First-principles data

Crystal, Symmetry, Method, σSH (HSE06) [ħ/e S/cm], HSE06 spin Hall conductivity with spin polarization parallel to the spin current [ħ/e S/cm]
Bi3TeS2, P-3m1, "HSE06, intrinsic part, bands filled at 300 K", 77, 142